Simulation summary

Within transition-state theory on ωB97M-V//r²SCAN+rVV10, the reaction O-H* + Ru(dmpd)2 → O-Ru(dmpd)* + Hdmpd (Ru(dmpd)2 = bis(2,4-dimethylpentadienyl)ruthenium) on amorphous HfO2 with 6.7 OH/nm² (surface cell area 1.19 nm², p = 10 Pa) (remark: r2SCAN+rVV10 missed its lab check on sticking probabilities; an approximate top, which may be no true saddle; one patch of a glass that a learned potential made; the saddle may be that of another motion) is found to have an Arrhenius activation energy of the reaction from the adsorbed state at 250 °C of 1.64 eV, a base-10 logarithm of the unimolecular rate constant from the adsorbed state in s⁻¹ at 250 °C of -3.3, a base-10 logarithm of the reverse rate coefficient in s⁻¹ at 250 °C of 10.0 and a log10 of the reactive sticking coefficient at 250 °C of -6.5.
The reaction Hf(NMe2)4 → C8H23HfN4* + H* (by C-H scission; Hf(NMe2)4 = tetrakis(dimethylamido)hafnium) at a full inhibitor layer of 1,3-diisopropylimidazol-2-ylidene (bound by IiPr → C9H15N2* + ½ H2; 1.3 per nm²), less one molecule per cell, on bare W(110) (1.48 nm² cell, gas at 10 Pa) was studied in transition-state theory on rev-vdW-DF2//r²SCAN+rVV10 (remark: not checked against measurements; an unconfirmed saddle; its electronic state is in doubt; with estimated vibrations), where its Arrhenius activation energy of the reaction from the adsorbed state at 250 °C equals 0.33 eV, its base-10 logarithm of the unimolecular rate constant from the adsorbed state in s⁻¹ at 250 °C equals 9.9, its base-10 logarithm of the reverse rate coefficient in s⁻¹ at 250 °C equals 2.2 and its log10 of the reactive sticking coefficient at 250 °C equals 0.0.
The reaction Hf(NMe2)4 → C8H23HfN4* + H* (by C-H scission; Hf(NMe2)4 = tetrakis(dimethylamido)hafnium) at a full inhibitor layer of 3-hexyne (bound by hexyne → C6H9* + ½ H2; 3.3 per nm²) on bare Mo(110) (1.54 nm² cell, gas at 10 Pa) was studied in transition-state theory on rev-vdW-DF2//r²SCAN+rVV10 (remark: not checked against measurements; with estimated vibrations), where its Arrhenius activation energy of the reaction from the adsorbed state at 250 °C equals 2.21 eV, its base-10 logarithm of the unimolecular rate constant from the adsorbed state in s⁻¹ at 250 °C equals -12.2 and its log10 of the reactive sticking coefficient at 250 °C equals -26.3.
Within transition-state theory on rev-vdW-DF2//r²SCAN+rVV10, the reaction Ru(tmm)(CO)3 → Ru(CO)3* + tmm* (Ru(tmm)(CO)3 = tricarbonyl(trimethylenemethane)ruthenium) at a full inhibitor layer of hexanethiol (bound by HexSH → C6H13S* + ½ H2; 6.1 per nm²) on pristine Cu(111) (surface cell area 1.48 nm², p = 10 Pa) (remark: not checked against measurements; from a constrained structure, not a true saddle; the inhibitors move aside, over an unknown barrier; with estimated vibrations) is found to have an Arrhenius activation energy of the reaction from the adsorbed state at 250 °C of 8.08 eV, a base-10 logarithm of the unimolecular rate constant from the adsorbed state in s⁻¹ at 250 °C of -64.6 and a log10 of the reactive sticking coefficient at 250 °C of -81.0.
Within transition-state theory on rev-vdW-DF2//r²SCAN+rVV10, the reaction RuCp2 → C10H9Ru* + H* (by C-H scission; RuCp2 = bis(cyclopentadienyl)ruthenium) at a full inhibitor layer of ethanol (bound by EtOH → C2H5O* + ½ H2; 5.7 per nm²), less one molecule per cell, on bare Ru(0001) (1.57 nm² cell, gas at 10 Pa) (remark: not checked against measurements; from a constrained structure, not a true saddle; the inhibitors move aside, over an unknown barrier; the top may be a constrained point on the way into the layer; with estimated vibrations) is found to have an Arrhenius activation energy of the reaction from the adsorbed state at 250 °C of 0.42 eV, a base-10 logarithm of the unimolecular rate constant from the adsorbed state in s⁻¹ at 250 °C of 8.0, a base-10 logarithm of the reverse rate coefficient in s⁻¹ at 250 °C of 11.7 and a log10 of the reactive sticking coefficient at 250 °C of -4.1.
The reaction O-H* + MoCl5 → O-MoCl4* + HCl at a full inhibitor layer of acetylacetone (enol) (bound by Hacac + OH* → C5H7O2* + H2O; 3.0 per nm²) on hydroxylated m-ZrO2(-111) with 4.5 bridging OH/nm² (surface cell area 1.33 nm², p = 10 Pa) was studied in transition-state theory on optB88-vdW//r²SCAN+rVV10 (remark: not checked against measurements; an unconfirmed saddle; the adsorbed precursor is ionized, so this holds only at about one per cell; with estimated vibrations), where its Arrhenius activation energy of the reaction from the adsorbed state at 400 °C equals 2.06 eV and its base-10 logarithm of the unimolecular rate constant from the adsorbed state in s⁻¹ at 400 °C equals -3.1.
The reaction O-H* + SiMe2(nOct)(NMe2) → O-SiMe2(nOct)* + HNMe2 (SiMe2(nOct)(NMe2) = (dimethylamino)dimethyl(octyl)silane) on methylated a-SiO2 (SiOCH model) with 2.8 Si-CH3 and 1.4 OH per nm² (surface cell area 2.90 nm², p = 10 Pa) was studied in transition-state theory on optB88-vdW//r²SCAN+rVV10 (remark: r2SCAN+rVV10 missed its lab check on sticking probabilities; one patch of a glass that a learned potential made; the slab may have a lower form), where its Arrhenius activation energy of the reaction from the adsorbed state at 250 °C equals 0.67 eV, its base-10 logarithm of the unimolecular rate constant from the adsorbed state in s⁻¹ at 250 °C equals 5.2, its base-10 logarithm of the reverse rate coefficient in s⁻¹ at 250 °C equals -1.0 and its log10 of the reactive sticking coefficient at 250 °C equals -3.0.
Within transition-state theory on r²SCAN+rVV10, the reaction [C6H5N]H* + Hf(NMe2)4 → [C6H5N]Hf(NMe2)3* + HNMe2 (Hf(NMe2)4 = tetrakis(dimethylamido)hafnium) at a full inhibitor layer of aniline (bound by aniline + OH* → C6H6N* + H2O; 4.5 per nm²), less one molecule per cell, on amorphous Al2O3 with 7.2 OH/nm² (surface cell area 1.11 nm², p = 10 Pa) (remark: not checked against measurements; one patch of a glass that a learned potential made; the slab has a lower form; with estimated vibrations) is found to have an Arrhenius activation energy of the reaction from the adsorbed state at 250 °C of 1.79 eV, a log₁₀ of the Arrhenius prefactor for the surface reaction starting from the adsorbed state, in s⁻¹, at 250 °C of 8.9, a base-10 logarithm of the unimolecular rate constant from the adsorbed state in s⁻¹ at 250 °C of -8.3, a base-10 logarithm of the reverse rate coefficient in s⁻¹ at 250 °C of 8.5 and a log10 of the reactive sticking coefficient at 250 °C of -21.2.
Within transition-state theory on HSE06-D3(BJ)//r²SCAN+rVV10, the reaction [C5H7O2]* + WCl5 → Cl* + [C5H7O2]WCl4 at a full inhibitor layer of acetylacetone (enol) (bound by Hacac + NH2* → C5H7O2* + NH3; 3.4 per nm²) on a-Si3N4 surface bearing 4.3 NH2 groups and 4.3 NH groups per nm² (surface cell area 1.16 nm², p = 10 Pa) (remark: not checked against measurements; a higher saddle may lie on the way; from a constrained structure, not a true saddle; its edge-sharing tetrahedra may be unusually reactive; one patch of a glass that a learned potential made; the slab has a lower form; with estimated vibrations) is found to have an Arrhenius activation energy of the reaction from the adsorbed state at 400 °C of 4.46 eV, a base-10 logarithm of the unimolecular rate constant from the adsorbed state in s⁻¹ at 400 °C of -20.1, a base-10 logarithm of the reverse rate coefficient in s⁻¹ at 400 °C of -6.7 and a log10 of the reactive sticking coefficient at 400 °C of -26.7.
Within transition-state theory on optB88-vdW//r²SCAN+rVV10, the reaction Ru(EtCp)2 → C14H17Ru* + H* (by C-H scission, on the surface's metal atoms; Ru(EtCp)2 = bis(ethylcyclopentadienyl)ruthenium) at a full inhibitor layer of benzotriazole (bound by benzotriazole → C6H4N3* + ½ H2; 5.0 per nm²) on bare TiN(100) (1.78 nm² cell, gas at 10 Pa) (remark: not checked against measurements; from a constrained structure, not a true saddle; with estimated vibrations) is found to have an Arrhenius activation energy of the reaction from the adsorbed state at 250 °C of 5.08 eV, a base-10 logarithm of the unimolecular rate constant from the adsorbed state in s⁻¹ at 250 °C of -35.5 and a log10 of the reactive sticking coefficient at 250 °C of -46.2.
The reaction O-H* + MoO2Cl2 → O-MoO2Cl* + HCl at a full inhibitor layer of butanethiol (bound by BuSH + OH* → C4H9S* + H2O; 4.1 per nm²), less one molecule per cell, on amorphous MoO3 with an OH density of 4.1 nm⁻², as a model of native Mo oxide (surface cell area 1.46 nm², p = 10 Pa) was studied in transition-state theory on rev-vdW-DF2//r²SCAN+rVV10 (remark: not checked against measurements; one patch of a glass that a learned potential made; with estimated vibrations), where its Arrhenius activation energy of the reaction from the adsorbed state at 400 °C equals 0.84 eV, its base-10 logarithm of the unimolecular rate constant from the adsorbed state in s⁻¹ at 400 °C equals 6.9, its base-10 logarithm of the reverse rate coefficient in s⁻¹ at 400 °C equals 12.9 and its log10 of the reactive sticking coefficient at 400 °C equals -4.6.
Within transition-state theory on r²SCAN+rVV10, the reaction SiH4 → SiH3* + H* on bare Si(100), with buckled dimers (p(2×2)) (1.18 nm² cell, gas at 10 Pa) (remark: this method missed its lab check on sticking probabilities; a lower path may exist) is found to have an Arrhenius activation energy of the reaction from the adsorbed state at 250 °C of 0.23 eV, a log₁₀ of the Arrhenius prefactor for the surface reaction starting from the adsorbed state, in s⁻¹, at 250 °C of 12.2, a base-10 logarithm of the unimolecular rate constant from the adsorbed state in s⁻¹ at 250 °C of 10.0, a base-10 logarithm of the reverse rate coefficient in s⁻¹ at 250 °C of -6.9 and a log10 of the reactive sticking coefficient at 250 °C of -1.6.
Within transition-state theory on r²SCAN+rVV10, the reaction TiCl4 → TiCl3* + Cl* on bare Co(0001) (0.84 nm² cell, gas at 10 Pa) (remark: this method missed its lab check on sticking probabilities) is found to have an Arrhenius activation energy of the reaction from the adsorbed state at 250 °C of 0.19 eV, a log₁₀ of the Arrhenius prefactor for the surface reaction starting from the adsorbed state, in s⁻¹, at 250 °C of 12.9, a base-10 logarithm of the unimolecular rate constant from the adsorbed state in s⁻¹ at 250 °C of 11.1, a base-10 logarithm of the reverse rate coefficient in s⁻¹ at 250 °C of 10.3 and a log10 of forward reaction events per site per second at 250 °C, disregarding the reverse reaction of 4.2.
The reaction PH3 → PH2* + H* (opening one of the surface's Si-Ge bonds) on (2×1)-reconstructed Si0.5Ge0.5(100) with each dimer atom capped by one H (surface cell area 1.22 nm², p = 10 Pa) was studied in transition-state theory on optB88-vdW//r²SCAN+rVV10 (remark: r2SCAN+rVV10 missed its lab check on sticking probabilities; one random arrangement of the alloy), where its Arrhenius activation energy of the reaction from the adsorbed state at 250 °C equals 1.50 eV, its base-10 logarithm of the unimolecular rate constant from the adsorbed state in s⁻¹ at 250 °C equals -3.4, its base-10 logarithm of the reverse rate coefficient in s⁻¹ at 250 °C equals -2.8 and its log10 of forward reaction events per site per second at 250 °C, disregarding the reverse reaction equals -11.3.
Within transition-state theory on optB88-vdW//r²SCAN+rVV10, the reaction O-H* + AlMe2(OiPr) → O-AlMe2* + iPrOH (AlMe2(OiPr) = isopropoxodimethylaluminium) on Cu2O(100) with 5.6 bridging OH per nm² (a model of copper's native oxide) (1.43 nm² cell, gas at 10 Pa) (remark: r2SCAN+rVV10 missed its lab check on sticking probabilities; includes a rearrangement of the surface) is found to have an Arrhenius activation energy of the reaction from the adsorbed state at 250 °C of 0.43 eV and a base-10 logarithm of the unimolecular rate constant from the adsorbed state in s⁻¹ at 250 °C of 9.3.
Within transition-state theory on optB88-vdW//r²SCAN+rVV10, the reaction MoO2Cl2 → MoOCl* + O* + Cl* (in which further bonds part too) on bare TiSi2 (C54) (001) (surface cell area 1.57 nm², p = 10 Pa) (remark: r2SCAN+rVV10 missed its lab check on sticking probabilities; a lower path may exist; other bonds change too; the slab has a lower form; with estimated vibrations) is found to have an Arrhenius activation energy of the reaction from the adsorbed state at 250 °C of 0.27 eV, a base-10 logarithm of the unimolecular rate constant from the adsorbed state in s⁻¹ at 250 °C of 10.1, a base-10 logarithm of the reverse rate coefficient in s⁻¹ at 250 °C of 4.1 and a log10 of the reactive sticking coefficient at 250 °C of 0.0.